Calculated properties

TiCu2 [P6/mmm] was studied in r2SCAN, where its E_f equals -0.11 eV atom⁻¹.

Within HSE06, HfTiGe2C4 [P3m1] (remark: doubtful) is found to have a direction-averaged hole mass mh (harmonic mean) of 0.468 m0.

Within PBEsol, Ag2ZnI4 [I-4] is found to have an E_f of -0.54 eV atom⁻¹.

Within HISS, orthorhombic MnGa [Cmcm, no. 63] is found to have an atomic volume of 16.8 Å³/atom.

tetragonal HfSiO4 [I41/amd, no. 141] (-1% biaxial strain in the (100) plane) was studied in WC, where its computed Eg equals 5.37 eV. Experimentally, unstrained HfSiO4 (amorphous) has a band gap of 6.0 eV.

orthorhombic TiSi2C3 [Imm2, no. 44] was studied in PBEsol+DMFT, where its largest persistent d-electron local moment in the paramagnet equals 0.009 Bohr magnetons and its max. d-shell μ_inst equals 1.427 Bohr magnetons.

Zr2AlC [R3m] was studied in r²SCAN+SOC, where its density of states within about 0.2 eV of the Fermi energy equals 0.303 states/eV per atom and its average electron speed at the Fermi level equals 5.236 10⁵ m/s.

Zr2ZnAl [I4/mmm] was studied in HSE12s, where its computed Eg equals 0.00 eV.

Within PBEsol, rhombohedral Ga4NAs2P [R3m, no. 160] is found to have an E_f of -0.18 eV atom⁻¹.

RbKZn2P2 [P-3m1] was studied in SevenNet-0 (machine-learned potential), where its GH equals 16.51 GPa, its polycrystalline Young's modulus (Hill) equals 42.37 GPa, its c11 equals 78.06 GPa, its c12 equals 34.91 GPa, its c13 equals 13.28 GPa and its c33 equals 39.97 GPa.

Within PET-OMAD-S (machine-learned potential), cubic NbAl3 [Pm-3m, no. 221] is found to have an atomic volume of 15.5 Å³/atom.

Within PBEsol, rhombohedral V4W [R-3m, no. 166] (remark: without LO-TO splitting) is found to have a highest phonon wavenumber at q = 0 (without LO–TO splitting) of 267 cm^-1.